Within PBEsol on r²SCAN geometries, the model's 21 Hf atoms bonded to six O in the amorphous HfO2 in a stack of amorphous HfO2 between TiN(111) electrodes with 5.2 more O per nm² (remark: atoms' shifts narrowly missed their lab check; one small model of the interface; the stack has a lower, rebuilt form; the shift's zero is unsure by a few tenths of an eV; the frozen core made Hf's shifts 21% too large in test molecules) is found to have an average initial-state Hf 4f chemical shift referenced to the mean peak position in amorphous HfO2 between 3 and 5.5 Å from the metal of 0.03 eV, a lowest Hf 4f binding energy shift without final-state screening, with zero at the mean line in amorphous HfO2 at a distance of 3 to 5.5 Å from the metal of -0.75 eV and a highest Hf 4f binding energy shift in the initial-state approximation, relative to the average binding energy in amorphous HfO2 at 3–5.5 Å from the metal of 0.45 eV.